Computed values

## [Cu(H2P2O7)(H2O)2]⁻ dissolved in water, seesaw, singlet, ligand bound by 2 phosphoryl O, protonated at phosphoryl O ×2; ligand, in any protonation state: pyrophosphate
B3LYP-D4/C-PCM with 12 explicit outer waters results
average Cu–O(phosphoryl) bond length: 2.163 angstrom
average Cu–Ow bond distance: 2.218 angstrom
number of hydrogen bonds donated to outer-sphere water molecules: 4
hydrogen-bond number NHB (donor: outer waters, acceptor: solute): 8